Simulation summary

Task: estimate the rev-vdW-DF2 result for TaF5 adsorbed on Si-terminated TaSi2(10-12) precovered with 3.9 N(CH3)2 per nm² (1.53 nm² cell) (remark: this method missed its lab check on clean surfaces).
Answer: adsorption energy (negative if bound) -0.33 eV

Q: What does r2SCAN+rVV10//rev-vdW-DF2 give for IrCl(CO)3 on Al/Ir-terminated IrAl(110) with 3.9 preadsorbed C2H5 per nm² (1.02 nm² of surface per periodic cell) (remark: the same calculation in rev-vdW-DF2 missed its lab check on clean surfaces)?
A: The adsorption energy (negative if bound) is -3.47 eV.

Task: estimate the ωB97M-V//r2SCAN+rVV10 result for Si(100)-(2×1) with one OH and one H on each dimer (OH all on the same side of the row) and adsorbed Mo(C6H6)2 (intact molecule, surface coverage 0.85 nm^-2) (remark: not checked against measurements; the surface is metastable, as it has a lower form).
Answer: adsorption energy (negative if bound) -0.98 eV

Q: What does rev-vdW-DF2//r2SCAN+rVV10 give for Hf(NMe2)4 adsorbed on fluorinated rutile GeO2(110), with 5.6 terminal F and 5.6 bridging F per nm² (coverage 0.93 per nm², intact) (remark: not checked against measurements; the gap nearly closes, so it's sensitive to the cell and method; a lower structure may have been missed; depends on the slab's thickness)?
A: The adsorption energy (negative if bound) is -1.95 eV.

Q: What does RPBE-D3//r2SCAN+rVV10 give for trisilylamine adsorbed on bare hexagonal La2O3(0001) (coverage 0.83 per nm², intact) (remark: not checked against measurements)?
A: The adsorption energy (negative if bound) is -0.56 eV.

Q: What does RPBE-D3//r2SCAN+rVV10 give for PH3 adsorbed on 4H-SiC(000-1) with monolayer H termination of the top C atoms (intact molecule, surface coverage 1.02 nm^-2) (remark: not checked against measurements)?
A: The adsorption energy (negative if bound) is -0.19 eV.

Q: What does rev-vdW-DF2 give for NO adsorbed on bare Cu(100) (coverage 0.99 per nm², intact) (remark: the same calculation in r2SCAN+rVV10 missed its lab check)?
A: The adsorption energy (negative if bound) is -1.41 eV.

Q: What does rev-vdW-DF2//r2SCAN+rVV10 give for GaEt3 adsorbed on amorphous HfO2 with 6.7 F per nm² (intact molecule, surface coverage 0.84 nm^-2) (remark: not checked against measurements; one small patch, and a learned potential made the glass; the surface is metastable, as it has a lower form)?
A: The adsorption energy (negative if bound) is -1.11 eV.

Q: What does rev-vdW-DF2 give for the SiCl3I adsorbate on a Mo/Si-terminated (110) slab of tetragonal MoSi2 (remark: this method missed its lab check)?
A: The adsorption energy (negative if bound) is -2.30 eV and the formation energy (against HCl(g), SiH4(g), HI(g) and H2(g)) is -5.30 eV.

Task: estimate the rev-vdW-DF2 result for O2 on Cl/Rh(211) at an Cl precoverage of 5.6 atoms/nm² (1.07 nm² of surface per periodic cell) (remark: this method missed its lab check on clean surfaces; an adsorbed state may be short-lived).
Answer: adsorption energy (negative if bound) -1.08 eV

Q: What does rev-vdW-DF2 give for SiI3OCH(CH2N(CH3)2)(CH3) adsorbed on Ni/Si-terminated NiSi(111) precovered with 10.4 O per nm² (1.54 nm² cell) (remark: this method missed its lab check on clean surfaces; the surface itself rearranges; the layer rearranges into a lower form than its reference; an adsorbed state may be short-lived; the layer has a lower arrangement that the search missed; may include a further rebuilding of the surface)?
A: The adsorption energy (negative if bound) is -2.27 eV.

Task: estimate the r2SCAN+rVV10//rev-vdW-DF2 result for Co(tmeda)Cl2 adsorbed on Si-terminated CoSi2(111) precovered with 6.1 Co per nm² (1.49 nm² cell, tmeda: tetramethylethylenediamine) (remark: the same calculation in rev-vdW-DF2 missed its lab check on clean surfaces; an adsorbed state may be short-lived).
Answer: adsorption energy (negative if bound) -2.55 eV

Q: What does r2SCAN+rVV10//rev-vdW-DF2 give for Ir(Me-amd)(CO)2 adsorbed on Ir(111) precovered with 23.6 B per nm² (1.61 nm² cell, Me-amd: N,N'-dimethylacetamidinate) (remark: the same calculation in rev-vdW-DF2 missed its lab check on clean surfaces; the surface itself rearranges; the layer rearranges into a higher form than its reference, and a lower one may exist; the search may have missed a lower arrangement of the layer)?
A: The adsorption energy (negative if bound) is -3.48 eV and the change in adsorption energy from the clean surface (positive if weaker) is 0.47 eV.

Task: estimate the optB88-vdW//rev-vdW-DF2 result for SiH3Cl adsorbed on (112)-oriented, Si-terminated tetragonal WSi2 after prior adsorption of 12.9 O atoms/nm² (1.24 nm² of surface per periodic cell) (remark: the same calculation in rev-vdW-DF2 missed its lab check on clean surfaces; the surface itself rearranges; it may split as it lands; may include a further rebuilding of the surface).
Answer: adsorption energy (negative if bound) -0.60 eV

Task: estimate the r2SCAN+rVV10 result for CH3CH2OH on clean Ag(111) (intact molecule, surface coverage 0.87 nm^-2) (remark: this method missed its lab check).
Answer: adsorption energy (negative if bound) -0.55 eV

Task: estimate the r2SCAN+rVV10//rev-vdW-DF2 result for Ni(iPr-dad)2 adsorbed on Al/Ni-terminated NiAl(110) precovered with 4.9 C2H5 per nm² (1.64 nm² cell, iPr-dad: 1,4-diisopropyl-1,4-diazabutadiene) (remark: the same calculation in rev-vdW-DF2 missed its lab check on clean surfaces).
Answer: adsorption energy (negative if bound) -0.78 eV and change in adsorption energy from the clean surface (positive if weaker) 0.44 eV

Task: estimate the RPBE-D3//r2SCAN+rVV10 result for SiH(NMe2)3 adsorbed on bare wurtzite ZnO(10-10) (intact molecule, surface coverage 0.75 nm^-2) (remark: not checked against measurements; partly dissociated, with a bond stretched by over 18%; at best metastable, as a reacted form is lower in r2SCAN+rVV10).
Answer: adsorption energy (negative if bound) -2.49 eV

Q: What does r2SCAN+rVV10//rev-vdW-DF2 give for NiCp(NO) adsorbed on Ni-terminated δ-Ni2Si(100) (axes b < a < c) precovered with 3.8 Cl per nm² (1.05 nm² cell) (remark: the same calculation in rev-vdW-DF2 missed its lab check on clean surfaces; the layer rearranges into a higher form than its reference, and a lower one may exist; an adsorbate's ring lies on the surface, and has nearly left its metal)?
A: The adsorption energy (negative if bound) is -3.00 eV and the change in adsorption energy from the clean surface (positive if weaker) is 0.27 eV.

Q: What does RPBE//rev-vdW-DF2 give for Co(CO)3(NO) on Al/Co-terminated CoAl(110) in the presence of preadsorbed cobalt (17.6 × 10¹⁴ atoms/cm²) (0.91 nm² of surface per periodic cell) (remark: the same calculation in rev-vdW-DF2 missed its lab check on clean surfaces; may include the slab's own magnetism; it may split as it lands)?
A: The adsorption energy (negative if bound) is -1.31 eV.

Task: estimate the rev-vdW-DF2//r2SCAN+rVV10 result for CF2 adsorbed on AlN(10-10), with one OH on each top Al and one H on each top N (coverage 1.08 per nm², intact) (remark: not checked against measurements; the surface is metastable, as it has a lower form; at best metastable, as a reacted form is lower in r2SCAN+rVV10).
Answer: adsorption energy (negative if bound) -0.43 eV

Q: What does r2SCAN+rVV10//rev-vdW-DF2 give for AlI3 adsorbed on Al/Rh-terminated RhAl(110) precovered with 15.8 Rh per nm² (1.01 nm² cell) (remark: the same calculation in rev-vdW-DF2 missed its lab check on clean surfaces; the surface itself rearranges; a bond is so stretched that an adsorbate may be little more than its pieces; an adsorbed state may be short-lived; it may split as it lands; a ligand has nearly left the adsorbed molecule)?
A: The adsorption energy (negative if bound) is -5.59 eV.

Q: What does ωB97M-V//r2SCAN+rVV10 give for SiMe4 adsorbed on GaN(0001), with NH2 on three in four of the top Ga atoms and NH3 on the rest (intact molecule, surface coverage 0.95 nm^-2) (remark: not checked against measurements; the slab has an unscreened polarization field)?
A: The adsorption energy (negative if bound) is -0.38 eV.

Task: estimate the rev-vdW-DF2 result for Si2Cl6 adsorbed on the clean Pd(111) surface (intact molecule, surface coverage 0.95 nm^-2) (remark: the same calculation in r2SCAN+rVV10 missed its lab check; at best metastable, as a reacted form is lower in r2SCAN+rVV10).
Answer: adsorption energy (negative if bound) -0.82 eV

Task: estimate the optB88-vdW//rev-vdW-DF2 result for HCOOH(ads) on Mo(110) with an initial EtCp coverage of 2.3 per nm² (1.75 nm² of surface per periodic cell) (remark: the same calculation in rev-vdW-DF2 missed its lab check on clean surfaces).
Answer: adsorption energy (negative if bound) -1.56 eV

Task: estimate the r2SCAN+rVV10 result for hexafluorobutadiene adsorbed on α-cristobalite SiO2(101) with 4.9 F per nm² (coverage 0.61 per nm², intact) (remark: not checked against measurements).
Answer: adsorption energy (negative if bound) -0.48 eV

Task: estimate the rev-vdW-DF2 result for Si3H8 adsorbed on Si-terminated MnP-type RhSi(011) (axes b < a < c) precovered with 8.8 Cl per nm² (1.58 nm² cell) (remark: this method missed its lab check on clean surfaces).
Answer: adsorption energy (negative if bound) -0.69 eV

Task: estimate the RPBE//rev-vdW-DF2 result for AlCl3 on N(CH3)2-covered, Al-terminated Al3Ta(110) (N(CH3)2 coverage 3.6 nm⁻²) (1.4 nm² of surface per periodic cell) (remark: the same calculation in rev-vdW-DF2 missed its lab check on clean surfaces).
Answer: adsorption energy (negative if bound) -0.05 eV and change in adsorption energy from the clean surface (positive if weaker) 1.41 eV

Task: estimate the RPBE-D3//r2SCAN+rVV10 result for SiMe3(NMe2) adsorbed on GaAs(110), with one OH on each top Ga and one H on each top As (intact molecule, surface coverage 0.74 nm^-2) (remark: not checked against measurements; the surface is metastable, as it has a lower form; at best metastable, as a reacted form is lower in r2SCAN+rVV10).
Answer: adsorption energy (negative if bound) -0.73 eV

Task: estimate the r2SCAN+rVV10 result for acetylacetone (enol) adsorbed on hydroxylated α-Al2O3(0001), with 5.1 terminal OH and 5.1 bridging OH per nm² (intact molecule, surface coverage 0.73 nm^-2) (remark: not checked against measurements; a bond of the surface opens).
Answer: adsorption energy (negative if bound) -1.53 eV

Task: estimate the r2SCAN+rVV10 result for N2O on clean In0.5Ga0.5As(110) (intact molecule, surface coverage 0.69 nm^-2) (remark: this method missed its lab check; the alloy is an ordered stand-in).
Answer: adsorption energy (negative if bound) -0.35 eV

Task: estimate the r2SCAN+rVV10 result for O2/SrO-terminated tetragonal SrTiO3(001) (clean) (intact molecule, surface coverage 0.83 nm^-2) (remark: not checked against measurements; the real surface's reconstruction is left out).
Answer: adsorption energy (negative if bound) -0.22 eV

Task: estimate the rev-vdW-DF2 result for O2 adsorbed on the MeCp-precovered Ru(0001) surface (1.9 MeCp/nm²) (1.59 nm² of surface per periodic cell) (remark: this method missed its lab check on clean surfaces; an adsorbed state may be short-lived).
Answer: adsorption energy (negative if bound) -2.21 eV